DFT results

According to PBE+D3(BJ), BiSb₃Se₂Te₄ (Pm) has a cell parameter a of 7.319 Å, a lattice parameter b of 4.221 Å, a lattice parameter c of 10.06 Å, a volumetric mass density of 6.847 g/cm^3, a mean nearest-neighbour (NN) spacing of 2.948 Å and a β (conventional cell) of 104.0 degrees.

At the SevenNet-l3i5 (machine-learned potential) level, MnTiCa₂O₆ (P4/mmm) (remark: not the ground state) shows a C44 of 85.47 GPa.

At the CHGNet 0.3.0 (machine-learned potential) level, Nb2TiVO8 (Cm) shows a softest optical mode frequency at q = 0 (negative if unstable) of 65.77 cm⁻¹.

According to r²SCAN, SnSi₆C₇ (R3m) (biaxially strained by +2% in the (0001) plane) has a cell parameter a of 3.212 Å, a lattice parameter c of 54.08 Å, a volumetric mass density of 3.829 g/cm^3, a mean nearest-neighbour (NN) spacing of 1.899 Å, a shortest C–neighbor distance in the first coordination shell of 1.843 Å and a maximum first-shell bond length around carbon of 2.062 Å.

At the PET-OMat-S+D3(BJ) (machine-learned potential) level, W3MoS8 (Imm2) (+1% biaxial strain in the (010) plane) shows an atomic volume of 18 Å^3/atom.

At the LDA level, VTiSi₂ (Pmmm) shows an atomic volume of 13 Å^3/atom.

According to PBE+U, RhNiBa₃O₆ (R3̄c) has a largest local spin magnetic moment μ_spin of 1.760 μ_B.

According to PBEsol, PdPtGe₂ (Pmc2₁) has a formation enthalpy of -0.5 eV atom⁻¹.

In experiments on Mn3Pt (Pm-3m), the ordered moment is 3 μB (cubic, for Mn, 77 K). According to PBEsol, Mn₃Pt (Pm3̄m) has a DOS within ~0.2 eV of E_F of 1.186 states/eV per atom, a spin polarization P close to the Fermi level of 17.46 % and a largest local spin magnetic moment μ_spin of 0.614 μ_B.

At the MACE-MPA-0 (machine-learned potential) level, SnCoAg₂S₄ (Fmm2) shows a formation enthalpy of -0.2 eV atom⁻¹.

At the PET-OMAD-S (machine-learned potential) level, Al₃P₂N (Cmc2₁) shows a Debye temperature from elastic constants of 585.2 K.

At the PBE level, a 2D form of ReMoSe₄ shows a vacuum work function of 4.3 eV.